Calculated properties

At the ωB97X-D3(BJ) level, the reactant complex for gas-phase abstraction from Al(CH3)2Cl by atomic hydrogen to give Al(CH3)2 and HCl (doublet state) shows a r(Al–Cl) of the scissile bond of 2.12 Å, a Mayer bond order (MBO) of the Al–Cl bond cleaved during the reaction of 1.10, a separation of the hydrogen and chlorine atoms between which the reaction forms a bond of 3.15 Å and a Mayer bond order of the H–Cl bond formed in the reaction of 0.00. At the ωB97X-D3(BJ) level, a reaction intermediate of YCl3 + Al(CH3)3 → Y(CH3)Cl2 + Al(CH3)2Cl (ligand exchange, gas phase) (S = 0, new bonds formed and old bonds not yet broken) shows a separation of the aluminum and chlorine atoms between which the reaction forms a bond of 2.36 Å and a Mayer bond order of the Al–Cl bond formed in the reaction of 0.50. According to PBE0-D3(BJ), gaseous AlCl(OH)2 has a central-atom-to-ligand Al-Cl distance of 2.081 Å, a central-atom-to-ligand Al-O distance of 1.683 Å, a partial charge on the central Al from IAO population analysis of 1.38 e and a net Bader charge on the Al center of 2.49 e. According to ωB97X-D3(BJ), gaseous AlCl(NEt2)⁺ (singlet, cation of: chloro(diethylamido)aluminium) has an Al–Cl distance of 2.019 Å, an Al–N distance of 1.718 Å and a Cl–Al–N valence angle of 167 °. At the ωB97X-D3(BJ) level, the reactant complex (RC) for the ligand-exchange reaction Al(CH3)2Cl + AlH3 → AlH(CH3)2 + AlH2Cl in the gas phase (S = 0) shows a separation of the aluminum and chlorine atoms between which the reaction forms a bond of 3.87 Å and a Mayer bond order of the Al–Cl bond formed in the reaction of 0.00. According to ωB97X-D3(BJ), a reaction intermediate of AlCl3 + AlH(CH3)2 → AlHCl2 + Al(CH3)2Cl (ligand exchange, gas phase) (S = 0, new bonds formed and old bonds not yet broken) has a separation of the aluminum and chlorine atoms between which the reaction forms a bond of 2.33 Å and a Mayer bond order of the Al–Cl bond formed in the reaction of 0.56. At the ωB97X-D3(BJ) level, the product complex of the gas-phase ligand exchange AlCl3 + AlH(CH3)2 → AlHCl2 + Al(CH3)2Cl (singlet) shows a separation of the aluminum and chlorine atoms between which the reaction forms a bond of 2.32 Å and a Mayer bond order of the Al–Cl bond formed in the reaction of 0.57. At the ωB97X-D3(BJ) level, a reaction intermediate of InCl3 + AlI3 → InCl2I + AlClI2 (ligand exchange, gas phase) (S = 0, new bonds formed and old bonds not yet broken) shows a separation of the aluminum and chlorine atoms between which the reaction forms a bond of 2.24 Å and a Mayer bond order of the Al–Cl bond formed in the reaction of 0.79.